mono-H-terminated Si(111), one H per top-layer Si, etch step (*Si)2SiF2 + HF(g) + NH3(g) → (*Si)SiF3 + *SiH + NH3(g) (HF breaking the Si-Si back bond, with NH3 as the proton's relay; once the site has reacted with 1 HF), 1.15 nm² surface cell | transition-state theory on rev-vdW-DF2//r2SCAN+rVV10 (remark: r2SCAN+rVV10 missed its lab check on barriers) | log10(k/s⁻¹) from an intermediate at 25 °C 2.3 | log10(k/s⁻¹) from an intermediate at 250 °C 7.1 | log10(k/s⁻¹) from an intermediate at 600 °C 9.7
(101)-oriented α-cristobalite SiO2 with 4.9 single surface silanol groups per square nanometer, etch step (*O)3Si(CH3) + HF(g) + H2O(g) → (*O)2SiF(CH3) + *OH + H2O(g) (HF breaking the Si-O back bond, with H2O as the proton's relay), 1.63 nm² surface cell | transition-state theory on r2SCAN+rVV10 (remark: this method missed its lab check on barriers; the products lie above the transition state) | common logarithm of the rate coefficient in s⁻¹ for crossing the barrier from the adsorbed state at 25 °C -15.5 | common logarithm of the rate coefficient in s⁻¹ for crossing the barrier from the adsorbed state at 250 °C -3.5 | common logarithm of the rate coefficient in s⁻¹ for crossing the barrier from the adsorbed state at 600 °C 2.9
otherwise H-terminated Si(001)-(2×1), reaction SiH3Cl(g) → SiH3* + Cl* (dissociative adsorption) at neighbouring atoms of two dimers in one row (bare Ge and bare Ge), 2.36 nm² surface cell | transition-state theory on HSE06-D3(BJ)//r2SCAN+rVV10 (remark: r2SCAN+rVV10 missed its lab check on barriers) | log10 of the rate coefficient in s⁻¹ for crossing the barrier out of the adsorbed state at 800 °C 11.4 | log10 of the rate coefficient in s⁻¹ for crossing the barrier out of the adsorbed state at 1000 °C 11.4